Calculated properties

Crystal & Symmetry & Method & Net moment [μB/atom] \\
\hline
YPt$_{2}$In & P6$_{3}$/mmc & HSE06 & 0.00 \\
BaAgCuS$_{2}$ & I$\bar{4}$m2 & r2SCAN & 0.00 \\